Calculated properties

compound & space group & system & method & remark & result \\
\hline
aqueous cleavage of the Si-N bond of SiCl(OH)2-NHSiH3 (a cluster model of nitride with leftover Cl) by two HF & - & 3 further explicit waters, etchant at 1 mol/L, its parts already together, associative path & r2SCAN-D4/SMD//B3LYP-D4 & this method missed its lab check & ΔG of the product complex vs. separated reactants (25 °C) -71.7 kJ/mol \\
HCOOH(ad) → CHOH(ad) + O(ad) on EtCp/Ir(211) (EtCp precoverage 1.6 × 10¹⁴ cm⁻²) & - & 1.82 nm² cell & r2SCAN+rVV10//rev-vdW-DF2 & not checked against measurements & Δ$_r$E for separately adsorbed species -0.77 eV \\
Ge(111) surface with each topmost Ge atom bonded to one H atom & - & etch step (*Ge)GeHF2 + HF(g) + H2O(g) → *GeH + GeHF3(g) + H2O(g) (HF breaking the last Ge-Ge back bond, with H2O as the proton's relay), 1.25 nm² cell & r2SCAN+rVV10 & - & lower bound on the imaginary frequency of the transition state 886 1/cm \\
amorphous In-Zn oxide (In:Zn = 1:5) & - & Zn atom (bonded to 4 O; 3.66 Å from the defect) (the lower in coupling of 2 such) at an O vacancy holding one H (charge -1; as H on metal; the missing O was bonded to 1 In and 3 Zn; nearest metals Zn at 1.9 Å, Zn at 2.0 Å, Zn at 2.1 Å, In at 2.6 Å and Zn at 3.1 Å) & HSE06 on r2SCAN geometries & such values missed their lab check; a learned potential made the glass; metals trap two of the electrons, and in HSE06 such forms are almost never as stable as charge +1 & ⁶⁷Zn quadrupole coupling C_Q (eQV_zz/h) -35.1 MHz \\
4H-SiC & P63mc & P on Si's site next to a vacancy of Si, 4H polytype, charge -1, Cs symmetry, local vibrational mode: the highest of 2, mainly a stretch of C-P & r2SCAN & - & change in harmonic vibrational frequency when carbon-13 replaces one carbon-12 atom 1.70 Å from the defect's phosphorus -29.0 1/cm \\
In$_2$O$_3$ with an amorphous structure & - & O atom (neighbours In at 2.11 Å (which has 5 O), In at 2.14 Å (5 O), In at 2.33 Å (6 O), In at 2.39 Å (6 O); 2.53 Å from the defect) at an O vacancy (charge +2; the missing O was bonded to 3 In; nearest metals In at 2.3 Å, In at 2.3 Å, In at 2.6 Å, In at 3.0 Å and In at 3.5 Å), 1 eV broadening, energy scale calibrated to ZnO's measured peak & LAK with a full core hole on r2SCAN geometries & such values missed their lab check; a learned potential made the glass; includes a lasting rearrangement of the glass & O K-edge absorption onset at a cross section of 0.25 Mb 530.66 eV; intensity-weighted mean energy of the O K-edge absorption (528–548 eV) 538.20 eV; 1st peak energy in O K-XANES (of 3 peaks) 534.2 eV; position of the 2nd of 3 oxygen K-edge absorption peaks 539.0 eV; oxygen K-edge NEXAFS peak position (3rd peak out of 3) 542.6 eV \\
luzonite-type Ga$_{0.75}$Al$_{0.25}$As & - & Fe at the Ga position, an ordered alloy & r2SCAN with HSE06 band edges & this method missed its lab check & upper limit of the stable charge-state range 0.00 e; lowest stable defect charge state -1 e \\
amorphous Ga-Zn mixed oxide with a molar Ga-to-Zn ratio of 2:1 & - & O atom (neighbours Ga at 1.85 Å (which has 4 O), Ga at 1.92 Å (4 O), Zn at 1.95 Å (3 O); 1.98 Å from the defect) at an O vacancy (charge +2; the missing O was bonded to 2 Ga and 1 Zn; nearest metals Ga at 2.3 Å, Zn at 2.3 Å, Ga at 2.4 Å, Ga at 3.1 Å and Ga at 3.4 Å) & HSE06 ΔSCF on r2SCAN geometries & not checked against measurements; a learned potential made the glass; without the cell's charged background, about 0.2 eV higher per unit of positive charge & ΔBE(O 1s) relative to the O mean in the defect-free film 0.47 eV \\
gaseous La(NHMe)3 & - & name: tris(methylamido)lanthanum & G0W0@ωB97X-D3(BJ)//ωB97X-D3(BJ) & not checked against measurements & binding energy of occupied level 7 counted down from the HOMO, degenerate levels counted once 14.3 eV; binding energy of occupied level 8 counted down from the HOMO, degenerate levels counted once 15.2 eV; binding energy of occupied level 9 counted down from the HOMO, degenerate levels counted once 20.6 eV; binding energy of occupied level 10 counted down from the HOMO, degenerate levels counted once 23.9 eV; binding energy of occupied level 11 counted down from the HOMO, degenerate levels counted once 24.6 eV; binding energy of occupied level 12 counted down from the HOMO, degenerate levels counted once 25.7 eV \\
single W atom adsorbed on a pseudomorphic Pt bilayer on Ru(0001) & - & - & transition-state theory on r2SCAN+rVV10 & not checked against measurements; the adatom is metastable, as it's lower once it enters or rearranges the surface; the added element's arrangement is assumed; the prefactor is assumed, and may be tenfold off; only a scale, as the barrier is under 3 kT & per-path rate constant for hopping in the lowest-barrier direction at 400 °C 9e+11 s⁻¹ \\
beta-Si3N4 & P63/m & Se on N's site, charge -2, spin 1/2, on the N site with 3 Si at a mean 1.74 Å, about C1 symmetry, nucleus: Si with 3 N at 1.78 to 1.81 Å and 1 Se at 2.33 Å, with the most spin & DD-PBE0 on HSE06 geometries & this charge is never the stable one & Voronoi spin population of the atom 0.348 electrons \\
Mo(110) (clean surface) & - & surface Mo atom (bonded to 10 Mo, and to Ti and Br of the adsorbate; 0.1 Å below the adsorbate-free surface's top heavy atom; one of 2 alike) beside intact adsorbed TiBr4, coverage 0.89 per nm² & PBEsol ΔSCF on r2SCAN+rVV10 geometries & its lab check passed, but had no case like this; partly dissociated, with a bond stretched by over 18%; at best metastable, as a reacted form is lower & Mo 3d5/2 core-level binding energy (CLBE, Fermi-level reference, aligned to one measured peak) 227.48 eV; Mo 3d5/2 CLS relative to the substrate component -0.41 eV \\
the aqueous oxidation of the Si-H bond of Si(OH)-H on an edge of a ten-atom cage cut from silicon and capped with H, as on a (100) face (a cluster model of silicon) by ClO⁻ & - & 3 further explicit waters, etchant at 1 mol/L, multistep oxidation & ωB97M-V/SMD//B3LYP-D4 & this method missed its lab check; the change with temperature is unreliable; only the oxidant's O transfer was searched, and its Cl transfer may be much faster & largest free energy barrier at 80 °C measured from the reactants or any preceding minimum 75.8 kJ/mol; log10 of the Eyring rate constant per bond (s⁻¹) at 80 °C and 1 M etchant 1.6 \\
single interstitial Ir atom in a-TiSi$_2$O$_6$ & - & charge +1, Fermi level at mid-gap, mean over cells' lowest sites & r2SCAN & not checked against measurements; a learned potential made the glass & E$_{sol}$ (ref. bulk Ir) 3.06 eV; formation energy with μ_Ir set to the energy of an isolated Ir atom -4.04 eV \\
amorphous indium gallium zinc oxide with an atomic ratio of In:Ga:Zn = 1:3:2 & - & Ga atom (bonded to 4 O; 3.49 Å from the defect) at interstitial H (charge -1; as H on metal; nearest metals Ga at 1.8 Å, Zn at 1.8 Å, Zn at 2.8 Å, In at 2.9 Å and Ga at 3.1 Å) & HSE06 on r2SCAN geometries & such values missed their lab check; a learned potential made the glass; usually not the lowest form at this charge & ⁷¹Ga quadrupole coupling C_Q (eQV_zz/h) -15.6 MHz \\
AlN (wurtzite), Y content 8.33% of cation sites & - & (0001) film at +1% biaxial strain, one quasi-random Al44Y4N48 cell, uniform polarization reversal through the layered hexagonal structure & LDA & the same calculation in r2SCAN+rVV10 missed its lab check; real films switch at far lower fields & intrinsic switching field from the maximum slope of the energy path, forward 29.1 MV/cm; homogeneous-switching coercive field from the path's steepest slope, backward 29.0 MV/cm \\